Q: What does HSE06 give for the YScMn₂CSi₂ (010) surface (space group Cm, monoclinic) (5.5 Å film)?
A: The computed band gap is 0.00 eV.